First-principles data

* SrCaPb₂TeS₃ (Pm): r2SCAN mass per unit volume 5.539 g/cm³, average nearest-neighbour interatomic distance 2.900 angstrom, a-axis length 7.458 angstrom, cell parameter along the b axis 4.303 angstrom, c-axis length 7.558 angstrom, interaxial angle β in the conventional cell 108.8 deg
* Hf-Cu-Zn compound Hf₃CuZn₂ (P4/mmm): r2SCAN mass per unit volume 11.65 g/cm³, average nearest-neighbour interatomic distance 2.817 angstrom, a-axis length 3.249 angstrom, c-axis length 9.850 angstrom, ⟨dNN⟩ (Hf site, 12-fold coordination) 2.962 angstrom
* Ag2ScBSe4 (I-4): r2SCAN mass per unit volume 5.238 g/cm³, average nearest-neighbour interatomic distance 2.285 angstrom, a-axis length 5.795 angstrom, c-axis length 11.09 angstrom, ⟨dNN⟩ (Sc site, 4-fold coordination) 2.573 angstrom
* Nb2Al (I4/mmm): r2SCAN mass per unit volume 6.763 g/cm³, average nearest-neighbour interatomic distance 2.844 angstrom, a-axis length 3.449 angstrom, c-axis length 8.786 angstrom, ⟨dNN⟩ (Al site, 10-fold coordination) 2.862 angstrom; vs observed: Nb2Al (P42/mnm): density 6.895 g/cm³ (X-ray)